Simulation summary

DFT (PBEsol) predicts that P solute atom in the Σ9 (114)/[1-10] symmetric tilt GB of face-centred cubic Ir (one solute atom per 1.25 nm²) (remark: the same calculation in r2SCAN missed its lab check) has a segregation energy at the most stable site, relative to a substitutional site in bulk Ir (negative = favorable segregation) of -2.12 eV.